Pt2SSe3 (P-1) by PBE+D3(BJ) => electronic DOS in a window of about ±0.4 eV centered on the Fermi energy 0.217 states/eV per atom, total energy with respect to the Pm-ordered phase 0.168 meV atom⁻¹
Si₂GeSn (No. 8) by GGA-PBE => electronic DOS in a window of about ±0.4 eV centered on the Fermi energy 0.113 states/eV per atom